- Y2Sn3Te6 (#12): r2SCAN+rVV10 (remark: without LO-TO splitting) highest Γ-point phonon frequency 159 cm⁻¹
- WB (10-10) surface (#194): DFT-r2SCAN (remark: perhaps lowered by a distortion) surface energy 2.0 J m-2